DFT results

Li₂SrGeS₂Se₂ [#5], +1% biaxial strain in the (001) plane; r2SCAN; a-axis length 10.48 angstrom; b-axis length 6.795 angstrom; unit-cell parameter c 6.730 angstrom; mass density 3.577 g/cm³; average nearest-neighbour interatomic distance 2.435 angstrom; shortest center-to-vertex distance in the Sr coordination polyhedron 3.150 angstrom
Al₃CuLa [#42]; PBEsol; a-axis length 6.014 angstrom; b-axis length 6.038 angstrom; unit-cell parameter c 10.57 angstrom; mass density 4.905 g/cm³; average nearest-neighbour interatomic distance 2.573 angstrom; mean separation ⟨d⟩ between aluminum and its 4 closest neighbors 2.597 angstrom
cuprite (Cu₂O); r2SCAN; a-axis length 4.246 angstrom; mass density 6.208 g/cm³; average nearest-neighbour interatomic distance 1.839 angstrom; smallest separation between any copper atom and another atom 1.839 angstrom [experiment: a = 4.27 Å, density 6 g/cm³ (cubic)]
Ge₃Si₆C [#8], -1.5% uniaxial strain along [001]; r2SCAN; a-axis length 12.45 angstrom; b-axis length 3.766 angstrom; unit-cell parameter c 9.083 angstrom; mass density 3.555 g/cm³; average nearest-neighbour interatomic distance 2.211 angstrom; shortest center-to-vertex distance in the C coordination polyhedron 1.999 angstrom
Sn2PtS3Se3 [P3m1], at 2 GPa; r2SCAN+D3(BJ); a-axis length 3.686 angstrom; unit-cell parameter c 16.63 angstrom; mass density 6.499 g/cm³; average nearest-neighbour interatomic distance 2.561 angstrom; mean Pt-site bond distance (CN = 6) 2.457 angstrom
IrLiRb₂Cl₆ [#87]; PBEsol; a-axis length 6.928 angstrom; unit-cell parameter c 9.837 angstrom; mass density 4.100 g/cm³; average nearest-neighbour interatomic distance 2.577 angstrom
Al₆GaBN₈ [#216]; r2SCAN; a-axis length 8.610 angstrom; mass density 3.689 g/cm³; average nearest-neighbour interatomic distance 1.807 angstrom; shortest center-to-vertex distance in the Ga coordination polyhedron 1.903 angstrom; maximum first-shell bond length around gallium 1.903 angstrom
RuAsTe [#14]; HSE06; a-axis length 6.336 angstrom; b-axis length 6.293 angstrom; unit-cell parameter c 6.387 angstrom; mass density 8.633 g/cm³; average nearest-neighbour interatomic distance 2.493 angstrom; β (conventional cell) 113.5 degrees [experiment: density 8.58 g/cm³ (arsenopyrite type, 298 K, X-ray density)]
AuAg3In2 [Amm2]; r2SCAN; a-axis length 4.295 angstrom; b-axis length 4.271 angstrom; unit-cell parameter c 12.40 angstrom; mass density 10.96 g/cm³; average nearest-neighbour interatomic distance 2.907 angstrom
ZrHf₂CN [#160]; r2SCAN; a-axis length 3.274 angstrom; unit-cell parameter c 23.59 angstrom; mass density 10.79 g/cm³; average nearest-neighbour interatomic distance 2.275 angstrom
ZrHf₂SSe₅ [#8], -2% biaxial strain in the (001) plane; HSE06+D3; a-axis length 6.327 angstrom; b-axis length 10.95 angstrom; unit-cell parameter c 6.337 angstrom; mass density 6.619 g/cm³; average nearest-neighbour interatomic distance 2.588 angstrom; shortest center-to-vertex distance in the Hf coordination polyhedron 2.513 angstrom
Al₅Si [#189]; r2SCAN; a-axis length 4.843 angstrom; unit-cell parameter c 4.606 angstrom; mass density 2.893 g/cm³; average nearest-neighbour interatomic distance 2.784 angstrom
ordered Sn₀.₁₂₅Si₀.₈₇₅ [#160], -2% biaxial strain in the (0001) plane; r2SCAN; a-axis length 3.864 angstrom; unit-cell parameter c 39.14 angstrom; mass density 3.103 g/cm³; average nearest-neighbour interatomic distance 2.367 angstrom; shortest center-to-vertex distance in the Sn coordination polyhedron 2.486 angstrom; maximum first-shell bond length around tin 2.588 angstrom
SrBa₂SO₆ [#225]; r2SCAN; a-axis length 8.183 angstrom; mass density 5.943 g/cm³; average nearest-neighbour interatomic distance 2.009 angstrom; shortest center-to-vertex distance in the Sr coordination polyhedron 2.396 angstrom; maximum first-shell bond length around strontium 2.396 angstrom
BaB₂HfO₆ [#167]; r2SCAN; a-axis length 5.154 angstrom; unit-cell parameter c 33.95 angstrom; mass density 5.528 g/cm³; average nearest-neighbour interatomic distance 1.583 angstrom
ordered AlP₀.₂₅As₀.₅Sb₀.₂₅ [#160], +1% uniaxial strain along [0001]; r2SCAN; a-axis length 4.055 angstrom; unit-cell parameter c 40.34 angstrom; mass density 3.559 g/cm³; average nearest-neighbour interatomic distance 2.461 angstrom; shortest center-to-vertex distance in the P coordination polyhedron 2.387 angstrom; maximum first-shell bond length around phosphorus 2.451 angstrom